DFT results

[optB86b-vdW] tantalum tungsten molybdenum nitride (TaWMo3N5) (space group P3m1): N(E) within ~0.4 eV of EF = 0.509 states/eV per atom
[DFT (PBEsol)] Nb2C (space group P-3m1), Ru substituting for Nb, 1 in 18: N(E) within ~0.4 eV of EF = 0.509 states/eV per atom